DFT results

Compound & Symmetry & Case & Method & Remark & Result & measured \\
\hline
MnCoB$_{2}$ (manganese cobalt boride) & #26 & - & DFT (PBEsol) & - & D(E) averaged from about 0.4 eV below to about 0.4 eV above E$_{F}$ 0.668 states/eV per atom; degree of spin polarisation around E$_{F}$ -33.58 %; largest on-site spin moment 1.491 Bohr magnetons; mixing energy relative to CoB and MnB in the Pnma structure 53.97 meV atom⁻¹ & - \\
ordered Ge$_{0.5}$SiSn$_{0.5}$C & #156 & $\mathrm{P_{Si}}$ defect (next to 4 C), 1 in 8 & DFT (LDA) & doubtful & D(E) averaged from about 0.4 eV below to about 0.4 eV above E$_{F}$ 0.155 states/eV per atom & - \\
rock-salt ZrN & Fm-3m & - & DFT (PBE) & - & D(E) averaged from about 0.4 eV below to about 0.4 eV above E$_{F}$ 0.339 states/eV per atom & - \\
In8N2SbPAs4 & P1 & - & DFT (PBEsol) & - & D(E) averaged from about 0.4 eV below to about 0.4 eV above E$_{F}$ 0.168 states/eV per atom; mixing energy relative to In$_{4}$NPAs$_{2}$ and In$_{4}$NSbAs$_{2}$ in the Cm structure 4.363 meV atom⁻¹ & - \\
C15 ZrCo2 & Fd-3m & Nb substituting for Zr, 12.5% Nb & DFT (PBEsol) & - & D(E) averaged from about 0.4 eV below to about 0.4 eV above E$_{F}$ 1.269 states/eV per atom & - \\
WRuSi (tungsten ruthenium silicide) & #157 & $\mathrm{Al_{Si}}$ defect (3-fold site), 1 in 9 & DFT (r2SCAN) & doubtful: the average over energy may be far from the value at the Fermi level itself, and can even change the other way & D(E) averaged from about 0.4 eV below to about 0.4 eV above E$_{F}$ 0.792 states/eV per atom & - \\
Si$_{3}$C & #156 & - & DFT (PBEsol) & - & D(E) averaged from about 0.4 eV below to about 0.4 eV above E$_{F}$ 0.231 states/eV per atom & - \\
skutterudite-type NiSb$_{3}$ & - & - & DFT (PBE) & - & D(E) averaged from about 0.4 eV below to about 0.4 eV above E$_{F}$ 0.525 states/eV per atom & - \\
Mo-Al compound MoAl$_{5}$ & #167 & - & rev-vdW-DF2 & - & D(E) averaged from about 0.4 eV below to about 0.4 eV above E$_{F}$ 0.252 states/eV per atom & - \\
ordered PtPdGe$_{0.5}$Si$_{1.5}$ & #6 & $\mathrm{Au_{Pt}}$ defect (next to 3 Ge, 4 Pd and 3 Si), 25% Au & DFT (PBEsol) & - & D(E) averaged from about 0.4 eV below to about 0.4 eV above E$_{F}$ 0.299 states/eV per atom & - \\
rock-salt YSe & - & - & DFT (PBEsol) & - & D(E) averaged from about 0.4 eV below to about 0.4 eV above E$_{F}$ 0.458 states/eV per atom & - \\
NbW$_{2}$MoSe$_{8}$ (niobium tungsten molybdenum selenide) & #25 & $\mathrm{Sb_{Se}}$ defect (next to 2 Nb and 1 W), 12.5% Sb & GFN1-xTB (tight binding) & doubtful: the average over energy may be far from the value at the Fermi level itself, and can even change the other way & D(E) averaged from about 0.4 eV below to about 0.4 eV above E$_{F}$ 0.409 states/eV per atom & - \\
GaAl$_{2}$NAs$_{2}$ & #44 & - & DFT (PBE) & - & D(E) averaged from about 0.4 eV below to about 0.4 eV above E$_{F}$ 0.041 states/eV per atom & - \\
TaMoSSe$_{3}$ & #156 & $\mathrm{P_{Se}}$ defect (site 2 of 3), 1 in 12 & optB88-vdW & - & D(E) averaged from about 0.4 eV below to about 0.4 eV above E$_{F}$ 0.466 states/eV per atom & - \\
Ca2Mg2CdCuS6 & P31m & - & rev-vdW-DF2 & doubtful & D(E) averaged from about 0.4 eV below to about 0.4 eV above E$_{F}$ 0.334 states/eV per atom & - \\
Li-Al compound Li$_{3}$Al$_{2}$ & #166 & $\mathrm{Zn_{Al}}$ defect, 7.14% Zn & DFT (LDA) & - & D(E) averaged from about 0.4 eV below to about 0.4 eV above E$_{F}$ 0.204 states/eV per atom & - \\
rhombohedral LaCoO$_{3}$ & - & - & DFT (PBEsol) & - & D(E) averaged from about 0.4 eV below to about 0.4 eV above E$_{F}$ 0.614 states/eV per atom & - \\
NiO (nickel oxide) & #139 & under +2.4% of biaxial strain in the (001) plane & WC & not the ground state & D(E) averaged from about 0.4 eV below to about 0.4 eV above E$_{F}$ 1.083 states/eV per atom; largest on-site spin moment 0.000 Bohr magnetons & unstrained NiO (Fm-3m): ordered moment 1.81 μB (for Ni, neutron diffraction) \\
WGeSi & #8 & - & DFT (PBE) & - & D(E) averaged from about 0.4 eV below to about 0.4 eV above E$_{F}$ 0.215 states/eV per atom & - \\
Li2CdPd & Fm-3m & Sb substituting for Pd, 1 in 8 & DFT (PBEsol) & - & D(E) averaged from about 0.4 eV below to about 0.4 eV above E$_{F}$ 0.281 states/eV per atom & - \\
TaSi$_{3}$C$_{4}$ & #156 & - & DFT (r2SCAN) & - & D(E) averaged from about 0.4 eV below to about 0.4 eV above E$_{F}$ 0.202 states/eV per atom & - \\
Th-Ni compound Th$_{2}$Ni$_{17}$ & #194 & $\mathrm{V_{Ni}}^{0}$ defect (14-fold site), 38-atom cell & DFT (PBEsol) & - & D(E) averaged from about 0.4 eV below to about 0.4 eV above E$_{F}$ 1.360 states/eV per atom; degree of spin polarisation around E$_{F}$ -32.32 %; total magnetic moment per cell 10.03 Bohr magnetons; largest on-site spin moment 0.454 Bohr magnetons & - \\
TiMoAl4 & Amm2 & neutral Ti vacancy, under -1% of biaxial strain in the (010) plane (on the ordered crystal's own axes), 36-atom cell & AM05 & - & D(E) averaged from about 0.4 eV below to about 0.4 eV above E$_{F}$ 0.608 states/eV per atom & - \\
ThCr2Si2-type BaRh2As2 & I4/mmm & - & DFT (r2SCAN) & - & D(E) averaged from about 0.4 eV below to about 0.4 eV above E$_{F}$ 0.599 states/eV per atom & - \\